- monoclinic In₂AlGaN₄ [#8], (100) plane strained biaxially by -0.5%: PET-OMat-S (machine-learned potential) mean atomic volume 13.4 Å³/atom
- AuSbS2 [R3m]: DFT (PBEsol) mean atomic volume 22.4 Å³/atom